{"formula": "bare, unpassivated (110) InAs", "case": "surface As atom (bonded to H and 3 In; 0.4 Å below the adsorbate-free surface's top heavy atom) beside the adsorbed product of the step H2O → OH* + H* (H2O dissociates at a bond to H), coverage 0.64 × 10¹⁴ cm⁻²", "xc": "PBEsol ΔSCF on r2SCAN+rVV10 geometries", "remark": "its lab check passed, but had no case like this; the product may have lower forms", "ΔBE(As 3d5/2) vs. the substrate peak [eV]": 0.52}
{"formula": "bare, unpassivated (110) In0.5Ga0.5As", "case": "surface As atom (bonded to 2 Ga and In, and to Si of the adsorbate; 0.5 Å below the adsorbate-free surface's top heavy atom) beside reacted SiH2Cl2 (split into ClH2Si (on As) and Cl (on Ga)), coverage 0.69 × 10¹⁴ cm⁻²", "xc": "HSE06 ΔSCF on r2SCAN+rVV10 geometries", "remark": "its lab check passed, but had no case like this; the alloy is an ordered stand-in; other products may be lower", "ΔBE(As 3d5/2) vs. the substrate peak [eV]": 0.55}